With LDA, we obtain for tetragonal LaPtRhGe2 (P4/nmm) a calculated electronic band gap of 0.00 eV.
With HSE06, we obtain for a substitutional Hg impurity at the Al site (Hg_Al) in trigonal CrAlF6 (P-31c) (1 in 6) a calculated largest energy gap near the Fermi level of 4.622 eV, a calculated energy gap between occupied and unoccupied states of 0.288 eV, a cell spin magnetic moment of 17 Bohr magnetons and a largest on-site spin moment of 2.786 Bohr magnetons.
Calculations on the (100) surface of Hg2SeTe (Pmn21) (6.7 Å film) with r2SCAN yield a calculated min. direct gap of 0.950 eV.
Calculations on a neutral Co-on-Ga antisite in V2CoGa (P4/mmm) (32-atom cell, from the pure elements) with LDA (remark: doubtful: it includes the strain energy of another functional's geometry) yield an E_form of 0.41 eV.